{"formula": "EtSH adsorbed on bare wurtzite ZnO(10-10)", "case": "intact molecule, surface coverage 0.75 nm^-2", "xc": "r2SCAN+rVV10", "remark": "at best metastable, as a reacted form is lower in r2SCAN+rVV10", "min. d(S–Zn), adsorbate S to surface Zn [Å]": 2.40}